Calculated properties

1. V_O defect in the interface region of a-Al$_2$O$_3$ on a-SiO$_2$, a-Al$_2$O$_3$ side of interface 1, d = 1.2 Å: r2SCAN (remark: one site in one model; a metastable level in HSE06; the glass itself may hold the carrier; includes a wider rearrangement of the stack; an unsure charge correction; a lower structure may be missing; the same calculation in HSE06 missed its lab check) +2/+1 trap level above the valence band edge of amorphous Al$_2$O$_3$ 3.44 eV
2. interstitial O near the a-HfO$_2$/a-Al$_2$O$_3$ interface, 3.1 Å from interface 1 in a-HfO$_2$, coordinated by 2 Hf and 1 O in the +2 charge state and by 3 Hf in the -2 charge state: HSE06 (remark: one site in one model; a metastable level; includes a wider rearrangement of the stack; the defect moves or rebonds away from this site; not converged with the cell's size; this method missed its lab check) -1/-2 trap level above the valence band edge of amorphous Al$_2$O$_3$ 1.29 eV, separation between the amorphous Al$_2$O$_3$ conduction-band edge and the -1/-2 trap level, E$_C$ − E$_t$ 4.15 eV
3. Al-site Zr near the a-ZrO$_2$/a-Al$_2$O$_3$ interface, d = 0.8 Å from interface 1 into a-Al$_2$O$_3$, local coordination 5 × O: HSE06 (remark: one site in one model; the glass itself may hold the carrier; includes a wider rearrangement of the stack; not converged with the cell's size; this method missed its lab check) 0/-1 trap level above the valence band edge of amorphous Al$_2$O$_3$ 4.44 eV, separation between the amorphous Al$_2$O$_3$ conduction-band edge and the 0/-1 trap level, E$_C$ − E$_t$ 0.99 eV
4. oxygen at an interstitial site near the junction of orthorhombic-phase Hf$_{0.5}$Zr$_{0.5}$O$_2$(100) and amorphous Al$_2$O$_3$, 0.6 Å into the orthorhombic Hf0.5Zr0.5O2 from interface 1, bonded to 1 Al + 1 Hf + 1 O + 1 Zr at charge +2, bonded to 1 Al + 1 Hf + 1 Zr at charge -2: HSE06 (remark: one site in one model; a metastable level; the defect moves or rebonds away from this site; this method missed its lab check) 0/-1 trap level above the valence band edge of amorphous Al$_2$O$_3$ 2.53 eV, separation between the amorphous Al$_2$O$_3$ conduction-band edge and the 0/-1 trap level, E$_C$ − E$_t$ 2.91 eV, (-1/-2) charge transition level above the VBM of orthorhombic Hf$_{0.5}$Zr$_{0.5}$O$_2$ 2.09 eV, adiabatic (-1/-2) trap level below the orthorhombic Hf$_{0.5}$Zr$_{0.5}$O$_2$ conduction band 3.48 eV, -1/-2 trap level above the valence band edge of amorphous Al$_2$O$_3$ 1.77 eV, separation between the amorphous Al$_2$O$_3$ conduction-band edge and the -1/-2 trap level, E$_C$ − E$_t$ 3.67 eV
5. Al-vacancy defect near the interface between Al$_2$O$_3$ and Al$_{0.25}$Ga$_{0.75}$N(0001), 6.0-Å depth in Al$_{0.25}$Ga$_{0.75}$N relative to interface 1, (0001) (Ga-polar) Al$_{0.25}$Ga$_{0.75}$N face adjoining Al$_2$O$_3$, bonded to 4 N atoms: HSE06 (remark: one site in one model; the defect moves or rebonds away from this site; this method missed its lab check) +3/0 trap level above the valence band edge of amorphous Al$_2$O$_3$ 1.30 eV, separation between the amorphous Al$_2$O$_3$ conduction-band edge and the +3/0 trap level, E$_C$ − E$_t$ 4.14 eV
6. interstitial O near the interface of Al2O3 on GaN(0001), 5.1 Å into the amorphous Al2O3 from interface 2, the N face, (000-1), of GaN against Al2O3, bonded to 2 Al + 1 O at charge 0, bonded to 3 Al at charge -2: HSE06 (remark: one site in one model; a metastable level; the defect moves or rebonds away from this site; its depth differs with its charge; this method missed its lab check) -1/-2 trap level above the valence band edge of amorphous Al$_2$O$_3$ 1.86 eV, separation between the amorphous Al$_2$O$_3$ conduction-band edge and the -1/-2 trap level, E$_C$ − E$_t$ 3.57 eV
7. V_In defect in the vicinity of the interface between Al$_2$O$_3$ and the As-terminated (001) surface of In$_{0.5}$Ga$_{0.5}$As, 5.4 Å toward the In$_{0.5}$Ga$_{0.5}$As interior from interface 2, at the lower, As-terminated (001) face of In$_{0.5}$Ga$_{0.5}$As against Al$_2$O$_3$, 4 As neighbour shell: HSE06 (remark: one site in one model; the defect moves or rebonds away from this site; this method missed its lab check) +1/-1 trap level above the valence band edge of amorphous Al$_2$O$_3$ 3.87 eV, separation between the amorphous Al$_2$O$_3$ conduction-band edge and the +1/-1 trap level, E$_C$ − E$_t$ 1.57 eV
8. a Si vacancy near the interface of Al2O3 on 4H-SiC(0001), 3.3 Å into the 4H-SiC from interface 1, the Si face, (0001), of 4H-SiC against Al2O3, at a site bonded to 4 C: HSE06 (remark: one site in one model; the defect moves or rebonds away from this site; this method missed its lab check) +1/-1 trap level above the valence band edge of amorphous Al$_2$O$_3$ 3.65 eV, separation between the amorphous Al$_2$O$_3$ conduction-band edge and the +1/-1 trap level, E$_C$ − E$_t$ 1.78 eV